First-principles data

orthorhombic LiTl2VO4 (Cmc2_1) by HSE06 → computed electronic band gap 4.2 eV